{"formula": "H_i near SiO2/4H-SiC on the polar (0001) and (0001̄) faces (model 3)", "case": "SiO2/4H-SiC interface 1 (Si face, (0001)), 4.9 Å into the 4H-SiC, bonded to 1 C and 1 Si for q = +1, to 3 Si for q = -1", "xc": "DFT-HSE06", "remark": "one site in one model; this method missed its lab check", "transition level above valence band of 4H-SiC (+1/-1) [eV]": 1.84, "transition level below conduction band of 4H-SiC (+1/-1) [eV]": 1.30, "transition level above valence band of amorphous SiO2 (+1/-1) [eV]": 4.29, "transition level below conduction band of amorphous SiO2 (+1/-1) [eV]": 3.18}